Simulation summary

r²SCAN-D4/SMD//B3LYP-D4 run on aqueous cleavage of the B-O bond of BF2-OSi(OH)3 (a cluster model of borosilicate glass) by HO2⁻ (keeping its O-O bond), 3 additional explicit H₂O, etchant at 1 mol L⁻¹, associative reaction path (remark: this method missed its lab check; rough, as its top isn't a saddle) finished: Gibbs energy barrier at 25 °C (largest rise from the reactants or any minimum reached first) = 104.6 kJ/mol, log10 of the Eyring rate per bond in s⁻¹ (25 °C, 1 mol/L of etchant) = -5.5
PBE0-D3(BJ)/SMD//B3LYP-D4 run on In–O bond cleavage by HF in the indium silicate cluster model In(OH)2(H2O)-OSi(OH)3 in aqueous solution, 3 added explicit waters, c(etchant) = 1 mol/L, via initial addition of the new group to the metal (remark: this method missed its lab check; the metal has fewer neighbors than in many solids, so may react far more easily than its film; the metal may hold too few waters; ωB97M-V's barriers on metals are below measured ones; forms with a further bridge, which can be much lower, were left out) finished: Gibbs energy barrier at 25 °C (largest rise from the reactants or any minimum reached first) = 35.6 kJ/mol, log10 of the Eyring rate per bond in s⁻¹ (25 °C, 1 mol/L of etchant) = 6.6
ωB97M-V/SMD//B3LYP-D4 run on the aqueous oxidation of the Ge-Sn bond of GeF3-SnH3 (a cluster model of GeSn) by HO2⁻, 3 further explicit waters, etchant at 1 mol/L, an alternative to the lowest path found, multistep oxidation (remark: this method missed its lab check; rough, as a constrained structure stands in for a saddle; probably too high, as this functional overestimates saddles with a long O-O bond) finished: Gibbs energy barrier at 25 °C (largest rise from the reactants or any minimum reached first) = 81.8 kJ/mol
LC-ωPBE-D3(BJ)/SMD//B3LYP-D4 run on the aqueous cleavage of the Si-O bond of Si(NH2)3-OSiH3 (a cluster model of silicon oxynitride) by OH⁻ with N(CH3)4⁺, 3 further explicit waters, etchant at 1 mol/L, its parts already together, associative path (remark: this method missed its lab check) finished: Gibbs energy barrier at 25 °C (largest rise from the reactants or any minimum reached first) = 59.7 kJ/mol, log10 of the Eyring rate per bond in s⁻¹ (25 °C, 1 mol/L of preassociated etchant) = 2.3
PBE0-D3(BJ)/SMD//B3LYP-D4 run on the aqueous cleavage of the Si-N bond of Si(SiH3)2(NH2)-NHSiH3 (a cluster model of silicon-rich nitride) by H3PO4, 3 further explicit waters, etchant at 1 mol/L, associative path (remark: this method missed its lab check; rough, as its top isn't a saddle; ωB97M-V's Si-N barriers are far below those from measured etch rates) finished: Gibbs energy barrier at 25 °C (largest rise from the reactants or any minimum reached first) = 23.3 kJ/mol, log10 of the Eyring rate per bond in s⁻¹ (25 °C, 1 mol/L of etchant) = 8.7
DLPNO-CCSD(T)/CBS//B3LYP-D4 plus ωB97M-V/SMD solvation run on wet-etch step in which HF in water breaks the Si–Si bond of the SiH3-SiH3 model of silicon, 4 additional explicit H₂O, etchant at 1 mol L⁻¹, associative reaction path (remark: this method missed its lab check; a structure keeps a stray imaginary mode) finished: Gibbs energy barrier at 25 °C (largest rise from the reactants or any minimum reached first) = 109.3 kJ/mol, log10 of the Eyring rate per bond in s⁻¹ (25 °C, 1 mol/L of etchant) = -6.4
PBE0-D3(BJ)/SMD//B3LYP-D4 run on reaction of H2O2 with Zr(OH)3–OZr(OH)3 (model compound for ZrO2) in water that cleaves the Zr–O linkage but not the reagent's O–O bond, explicit solvation by 3 extra H2O, etchant conc. 1 M, alternate mechanism to the lowest found, via initial addition of the new ligand to the metal (remark: this method missed its lab check; the metal has fewer neighbors than in many solids, so may react far more easily than its film; the metal may hold too few waters; ωB97M-V's barriers on metals are below measured ones; forms with a further bridge, which can be much lower, were left out) finished: Gibbs energy barrier at 25 °C (largest rise from the reactants or any minimum reached first) = 49.2 kJ/mol
LC-ωPBE-D3(BJ)/SMD//B3LYP-D4 run on aqueous cleavage of the Si-Si bond of SiF-Si at a corner of a ten-atom cage cut from silicon and capped with H, as on a (111) face (a cluster model of silicon) by acid hydrolysis with H3O⁺, 3 additional H2O treated explicitly, etchant at 1 mol dm⁻³, associative route as a second alternative to the lowest found (remark: this method missed its lab check; a structure keeps a stray imaginary mode; probably too high, as the hydronium must stay beside the bond) finished: Gibbs energy barrier at 25 °C (largest rise from the reactants or any minimum reached first) = 184.1 kJ/mol
DLPNO-CCSD(T)/CBS//B3LYP-D4 plus ωB97M-V/SMD solvation run on the aqueous oxidation of the Si-Sb bond of SiH2(OH)-SbH2 (a cluster model of antimony-doped silicon) by ClO⁻, 3 further explicit waters, etchant at 1 mol/L, one-step oxidation (remark: this method missed its lab check; only the oxidant's O transfer was searched, and its Cl transfer may be much faster) finished: Gibbs energy barrier at 25 °C (largest rise from the reactants or any minimum reached first) = 38.2 kJ/mol, log10 of the Eyring rate per bond in s⁻¹ (25 °C, 1 mol/L of etchant) = 6.1
ωB97M-V/SMD//B3LYP-D4 run on Si-O bond breaking by OH⁻(aq) in SiO2 modeled as a SiF3-OSiH3 cluster, 6 additional explicit water molecules, 1 M etchant, associative pathway, not the lowest path found (remark: this method missed its lab check; rough, as a constrained structure stands in for a saddle) finished: Gibbs energy barrier at 25 °C (largest rise from the reactants or any minimum reached first) = 52.5 kJ/mol
PBE0-D3(BJ)/SMD//B3LYP-D4 run on Ga silicate Si-O scission by F⁻(aq) (cluster model Si(OH)3-OGa(OH)2(H2O)), 3 additional explicit water molecules, 1 M etchant, associative pathway, not the lowest path found (remark: this method missed its lab check; the metal has fewer neighbors than in many solids, so may react far more easily than its film; the metal may hold too few waters; forms with a further bridge, which can be much lower, were left out) finished: Gibbs energy barrier at 25 °C (largest rise from the reactants or any minimum reached first) = 66.8 kJ/mol
PBE0-D3(BJ)/SMD//B3LYP-D4 run on the aqueous cleavage of the In-O bond of InCl2(H2O)-OIn(OH)2(H2O) (a cluster model of In2O3) by H3PO4, 3 further explicit waters, etchant at 1 mol/L, a path on which the metal first binds the new group (remark: this method missed its lab check; the metal has fewer neighbors than in many solids, so may react far more easily than its film; the metal may hold too few waters; ωB97M-V's barriers on metals are below measured ones; forms with a further bridge, which can be much lower, were left out) finished: Gibbs energy barrier at 25 °C (largest rise from the reactants or any minimum reached first) = 23.3 kJ/mol, log10 of the Eyring rate per bond in s⁻¹ (25 °C, 1 mol/L of etchant) = 8.7
ωB97M-V/C-PCM//B3LYP-D4 run on aqueous cleavage of the Ge-O bond of Ge(GeH3)2(OH)-OGeH3 (a cluster model of germanium's native oxide) by F⁻, 3 additional explicit H₂O, etchant at 1 mol L⁻¹, associative reaction path (remark: this method missed its lab check) finished: Gibbs energy barrier at 25 °C (largest rise from the reactants or any minimum reached first) = 59.0 kJ/mol, log10 of the Eyring rate per bond in s⁻¹ (25 °C, 1 mol/L of etchant) = 2.5
ωB97M-V/C-PCM//B3LYP-D4 run on the aqueous oxidation of the In-As bond of In(OH)2(H2O)-AsH2 (a cluster model of InAs) by H2O2, 2 further explicit waters, etchant at 1 mol/L, multistep oxidation (remark: this method missed its lab check; probably too high, as this functional overestimates saddles with a long O-O bond; the metal has fewer neighbors than in many solids, so may react far more easily than its film; the metal may hold too few waters; ωB97M-V's barriers on metals are below measured ones) finished: Gibbs energy barrier at 25 °C (largest rise from the reactants or any minimum reached first) = 121.8 kJ/mol, log10 of the Eyring rate per bond in s⁻¹ (25 °C, 1 mol/L of etchant) = -8.6
PBE0-D3(BJ)/SMD//B3LYP-D4 run on the aqueous cleavage of the Si-N bond of SiF3-N(CH3)SiH3 (a cluster model of SiCN) by acid hydrolysis with H3O⁺, 3 further explicit waters, etchant at 1 mol/L, associative path (remark: this method missed its lab check; ωB97M-V's Si-N barriers are far below those from measured etch rates) finished: Gibbs energy barrier at 25 °C (largest rise from the reactants or any minimum reached first) = 60.2 kJ/mol, log10 of the Eyring rate per bond in s⁻¹ (25 °C, 1 mol/L of etchant) = 2.2
PBE0-D3(BJ)/SMD//B3LYP-D4 run on the aqueous cleavage of the Ti-O bond of Ti(OH)3-OTi(OH)3 (a cluster model of TiO2) by Cl⁻, 3 further explicit waters, etchant at 1 mol/L, a path on which the metal first binds the new group (remark: this method missed its lab check; the metal has fewer neighbors than in many solids, so may react far more easily than its film; the metal may hold too few waters; ωB97M-V's barriers on metals are below measured ones; forms with a further bridge, which can be much lower, were left out) finished: Gibbs energy barrier at 25 °C (largest rise from the reactants or any minimum reached first) = 74.4 kJ/mol, log10 of the Eyring rate per bond in s⁻¹ (25 °C, 1 mol/L of etchant) = -0.2
ωB97M-V/SMD//B3LYP-D4 run on the aqueous cleavage of the Si-O bond of Si(OH)3-OH by HF, 6 further explicit waters, etchant at 1 mol/L, associative path (remark: this method missed its lab check) finished: Gibbs energy barrier at 25 °C (largest rise from the reactants or any minimum reached first) = 57.7 kJ/mol, log10 of the Eyring rate per bond in s⁻¹ (25 °C, 1 mol/L of etchant) = 2.7, log10 of the second-order Eyring rate constant per bond in L mol⁻¹ s⁻¹ (25 °C, dilute limit) = 2.7
ωB97M-V/C-PCM//B3LYP-D4 run on aqueous cleavage of the Si-Si bond of SiH(OH)-Si on an edge of a ten-atom silicon cage capped with H, as on a (100) face (a cluster model of silicon), by water (helped by H3PO4), 3 additional explicit H₂O, etchant at 1 mol L⁻¹, associative reaction path (remark: this method missed its lab check) finished: Gibbs energy barrier at 25 °C (largest rise from the reactants or any minimum reached first) = 106.0 kJ/mol, log10 of the Eyring rate per bond in s⁻¹ (25 °C, 1 mol/L of etchant) = -5.8
LC-ωPBE-D3(BJ)/SMD//B3LYP-D4 run on cleavage of the Si–Br bond by water, assisted by H3PO4, in the Si(SiH3)3–Br cluster model of halogen-etched silicon in aqueous solution, 3 additional explicit H₂O, etchant at 1 mol L⁻¹, associative reaction path (remark: this method missed its lab check; another of the molecules may react from a side branch more easily; rough, as its top isn't a saddle) finished: Gibbs energy barrier at 25 °C (largest rise from the reactants or any minimum reached first) = 34.5 kJ/mol, log10 of the Eyring rate per bond in s⁻¹ (25 °C, 1 mol/L of etchant) = 6.8
ωB97M-V/C-PCM//B3LYP-D4 run on water attack on the Si-O bond of Si(CH2SiH3)(OH)2-OSiH3 that cleaves it with H3PO4 assistance, in aqueous solution (cluster model of a low-k dielectric or silane monolayer), 3 additional explicit water molecules, 1 M etchant, associative pathway, not the lowest path found (remark: this method missed its lab check) finished: Gibbs energy barrier at 25 °C (largest rise from the reactants or any minimum reached first) = 106.5 kJ/mol
r²SCAN-D4/SMD//B3LYP-D4 run on the aqueous cleavage of the Al-N bond of Al(OH)F(H2O)-NHAl(OH)2(H2O) (a cluster model of AlN) by acid hydrolysis with H3O⁺, 3 further explicit waters, etchant at 1 mol/L, hydrolysis (remark: this method missed its lab check; the metal has fewer neighbors than in many solids, so may react far more easily than its film; the metal may hold too few waters; ωB97M-V's barriers on metals are below measured ones; forms with a further bridge, which can be much lower, were left out) finished: Gibbs energy barrier at 25 °C (largest rise from the reactants or any minimum reached first) = 66.2 kJ/mol, log10 of the Eyring rate per bond in s⁻¹ (25 °C, 1 mol/L of etchant) = 1.2
ωB97M-V/C-PCM//B3LYP-D4 run on aqueous Sn–N bond cleavage by H2O in SnF3-NHSn(OH)3 (oxidized Sn nitride surface cluster), 3 extra explicit H2O, pure water, hydrolysis reaction (remark: this method missed its lab check; the metal has fewer neighbors than in many solids, so may react far more easily than its film; the metal may hold too few waters; ωB97M-V's barriers on metals are below measured ones; forms with a further bridge, which can be much lower, were left out) finished: Gibbs energy barrier at 25 °C (largest rise from the reactants or any minimum reached first) = 86.4 kJ/mol, log10 of the Eyring rate per bond in s⁻¹ (25 °C, in pure water) = -2.3
PBE0-D3(BJ)/SMD//B3LYP-D4 run on H3PO4-assisted Si-O hydrolysis step in aqueous etching of SiO2 (modeled by the Si(OSiH3)(OH)2-OH cluster), 3 additional explicit H₂O, etchant at 1 mol L⁻¹, associative reaction path (remark: this method missed its lab check) finished: Gibbs energy barrier at 25 °C (largest rise from the reactants or any minimum reached first) = 77.5 kJ/mol, log10 of the Eyring rate per bond in s⁻¹ (25 °C, 1 mol/L of etchant) = -0.8
LC-ωPBE-D3(BJ)/SMD//B3LYP-D4 run on HF-induced splitting of Ge(SiH3)(OH)F-SiH3 (SiGe model cluster) at its Ge–Si bond under aqueous conditions, 3 additional explicit water molecules, 1 M etchant, associative pathway, not the lowest path found (remark: this method missed its lab check; ωB97M-V's barriers for Ge and SiGe are far above those from measured etch rates) finished: Gibbs energy barrier at 25 °C (largest rise from the reactants or any minimum reached first) = 174.9 kJ/mol
PBE0-D3(BJ)/SMD//B3LYP-D4 run on water attack on cluster-modeled AlP (AlCl2(H2O)-PH2) with Al-P bond rupture in aqueous solution, 3 extra explicit H2O, pure water, hydrolysis reaction (remark: this method missed its lab check; the metal has fewer neighbors than in many solids, so may react far more easily than its film; the metal may hold too few waters; ωB97M-V's barriers on metals are below measured ones) finished: Gibbs energy barrier at 25 °C (largest rise from the reactants or any minimum reached first) = 29.1 kJ/mol, log10 of the Eyring rate per bond in s⁻¹ (25 °C, in pure water) = 7.7
DLPNO-CCSD(T)/CBS//B3LYP-D4 plus ωB97M-V/SMD solvation run on HF-induced splitting of GeH2(SiH3)-SiH3 (SiGe model cluster) at its Ge–Si bond under aqueous conditions, adduct-free direct pathway, 1 M etchant, 2 added explicit waters (remark: this method missed its lab check; ωB97M-V's barriers for Ge and SiGe are far above those from measured etch rates) finished: Gibbs energy barrier at 25 °C (largest rise from the reactants or any minimum reached first) = 212.5 kJ/mol, log10 of the Eyring rate per bond in s⁻¹ (25 °C, 1 mol/L of etchant) = -24.4
ωB97M-V/SMD//B3LYP-D4 run on aqueous etch step in which HF and H3O⁺ together break the Si-O bond of the Ti-silicate cluster SiF3-OTi(OH)3, extra explicit H2O: 3, etchant: 1 mol/L, preassociated, mechanism: associative (remark: this method missed its lab check; the metal has fewer neighbors than in many solids, so may react far more easily than its film; the metal may hold too few waters; forms with a further bridge, which can be much lower, were left out) finished: Gibbs energy barrier at 25 °C (largest rise from the reactants or any minimum reached first, even off the path) = 32.7 kJ/mol, log10 of the Eyring rate per bond in s⁻¹ (25 °C, 1 mol/L of preassociated etchant) = 7.1
ωB97M-V/SMD//B3LYP-D4 run on the aqueous cleavage of the Si-Si bond of Si(OH)-Si at a corner of a ten-atom cage cut from silicon and capped with H, as on a (111) face (a cluster model of silicon) by F⁻ with NH4⁺, 3 further explicit waters, etchant at 1 mol/L, its parts already together, associative path (remark: this method missed its lab check) finished: Gibbs energy barrier at 25 °C (largest rise from the reactants or any minimum reached first) = 68.2 kJ/mol, log10 of the Eyring rate per bond in s⁻¹ (25 °C, 1 mol/L of preassociated etchant) = 0.8
ωB97M-V/SMD//B3LYP-D4 run on Ge–Ge bond scission in Ge(GeH3)3-GeH3 (Ge cluster model) by aqueous OH⁻ in the presence of N(CH3)4⁺, explicit solvation by 3 extra waters, 1 molar etchant in preassociated form, direct channel, not via an adduct (remark: this method missed its lab check; ωB97M-V's barriers for Ge and SiGe are far above those from measured etch rates) finished: Gibbs energy barrier at 25 °C (largest rise from the reactants or any minimum reached first) = 110.1 kJ/mol, log10 of the Eyring rate per bond in s⁻¹ (25 °C, 1 mol/L of preassociated etchant) = -6.5
LC-ωPBE-D3(BJ)/SMD//B3LYP-D4 run on aqueous cleavage of the Si-N bond of the silicon oxynitride cluster model Si(OSiH3)2(NH2)-NHSiH3 by HF with HCl, associative alternative to the most favorable pathway found, 1 M etchant as a preformed complex, 3 added explicit waters (remark: this method missed its lab check; ωB97M-V's Si-N barriers are far below those from measured etch rates) finished: Gibbs energy barrier at 25 °C (largest rise from the reactants or any minimum reached first) = 55.2 kJ/mol
r²SCAN-D4/SMD//B3LYP-D4 run on wet-etch step in which aqueous OH⁻ breaks the Si-H bond of the silicon model cluster SiH(SiH3)(OH)-H, 3 additional explicit H₂O, etchant at 1 mol L⁻¹, associative reaction path (remark: this method missed its lab check) finished: Gibbs energy barrier at 25 °C (largest rise from the reactants or any minimum reached first) = 53.6 kJ/mol, log10 of the Eyring rate per bond in s⁻¹ (25 °C, 1 mol/L of etchant) = 3.4
LC-ωPBE-D3(BJ)/SMD//B3LYP-D4 run on the aqueous cleavage of the Ge-O bond of GeH(SiH3)2-OH (a cluster model of SiGe) by HF2⁻, 3 further explicit waters, etchant at 1 mol/L, an alternative to the lowest path found, associative path (remark: this method missed its lab check; rough, as a constrained structure stands in for a saddle) finished: Gibbs energy barrier at 25 °C (largest rise from the reactants or any minimum reached first) = 54.6 kJ/mol